Simulation summary

Sn2BiTaO6 (Pmm2, #25)
functional: LAK
average electron effective mass: 0.67 m₀

PbGeSi14 (P-4m2, #115)
functional: r2SCAN
remark: doubtful: the gap is so narrow that the bands may be inverted
average electron effective mass: 0.20 m₀